Simulation summary

kesterite Cu2ZnGeTe4, substitutional calcium impurity at the zinc site (Ca_Zn), 1 of 4 replaced | PET-OMat-S (machine-learned potential) | substitutional energy: -1.1 eV
intermetallic MgV2Rh3 in P4/mmm, (101) surface plane, 10.9 Å thick layer | HSE12 | density of states within about 0.2 eV of the Fermi energy: 0.337 states/eV per atom
Cl1 Hg1 Te1 in P-1, 2D sheet, 1 ML | r2SCAN+D3(BJ) | ΔEf: -0.4 eV/atom
Tl2Cu2ZrS4 (thallium copper zirconium sulfide) in C2/m, (010) surface plane, 5.6 Å thick layer | HSE | ionisation energy: 5.2 eV
intermetallic CoPdNi4 in P3m1, (11-20) surface plane, 3.8 Å thick layer | PBEsol+DMFT | largest persistent d-electron local moment in the paramagnet: 1.627 μ_B | largest equal-time local magnetic moment of any d shell: 1.904 μ_B | quasiparticle mass enhancement factor m*/mb: 4.015
LaAgSe2O8 in P-3m1 | r²SCAN (remark: doubtful: two programs disagree under PBEsol) | harmonic mean of the directional hole effective masses: 4.931 m₀
GdIr2Si2 in I4/mmm, (100) surface, 4.0 Å film | GGA-PBEsol (remark: not the ground state) | average nearest-neighbor distance ⟨dNN⟩: 2.433 Å | film thickness t from the outermost nuclear positions: 2.381 Å | minimum atomic pair distance r_min: 2.316 Å
AcScO3 in Imma, Zr substituting for Ac, 1 in 8 | GGA-PBEsol | calculated widest gap in the density of states around EF: 3.695 eV | calculated HOMO-LUMO gap: 0.078 eV